DFT results

Calculations on the (1 0 0) facet of SiO2 (silicon(IV) oxide) in I4_1/amd, #141 (3.5 Å slab) with MACE-MPA-0 (machine-learned potential) yield a specific surface energy of 0.7 J m-2. Measurements on SiO2 (phase not stated) find a mean surface energy of 0.287 J/m² (surface free energy in vacuo). With RPBE, we obtain for h-Al2Ti(1 0 0) (9.8 Å slab) (remark: doubtful: it includes the strain energy of another functional's geometry) a specific surface energy of 1.6 J m-2. Calculations on GePdPtSi(0 1 0) in Pmc2_1, #26 (12.2 Å slab) with DFT (PBEsol) (remark: doubtful: the cell's symmetry or starting geometry may have kept it from a lower structure) yield a specific surface energy of 1.7 J m-2. With DFT (PBE), we obtain for the (1 0 0) facet of TiSe (titanium(II) selenide) in Pnma, #62 (6.4 Å slab) (remark: doubtful: it includes the strain energy of another functional's geometry) a specific surface energy of 1.1 J m-2. With PET-OMat-S (machine-learned potential), we obtain for the (11-20) surface of Hf2Zr2C3N in R-3m (6.5 Å film) a specific surface energy of 2.9 J m-2. With DFT-LDA, we obtain for the (10-10) surface of RbFeMo2O8 in P-3m1 (4.9 Å film) a specific surface energy of 2.0 J m-2. Calculations on C2NbSi(11-20) in P6_3mc, #186 (8.0 Å slab) with PET-OMAD-S (machine-learned potential) yield a specific surface energy of 1.9 J m-2. Calculations on AlB2Ga2P5(11-20) in R3m, #160 (5.4 Å slab) with PBE+D3(BJ) (remark: doubtful: it includes the strain energy of another functional's geometry) yield a specific surface energy of 1.0 J m-2. Calculations on AgBr2K(10-10) in P-3m1, #164 (7.3 Å slab) with SevenNet-l3i5 (machine-learned potential) yield a specific surface energy of 0.1 J m-2. With LAK, we obtain for the (1 1 0) facet of CdTe (cadmium(II) telluride) (9.3 Å slab) (remark: doubtful: it includes the strain energy of another functional's geometry) a specific surface energy of 0.3 J m-2. Calculations on chalcopyrite copper aluminium ditelluride(1 1 0) (4.3 Å slab) with revPBE (remark: doubtful: it includes the strain energy of another functional's geometry) yield a specific surface energy of 0.2 J m-2. Calculations on wurtzite aluminium arsenide(11-20) (10.0 Å slab) with DFT (PBEsol) yield a specific surface energy of 0.7 J m-2.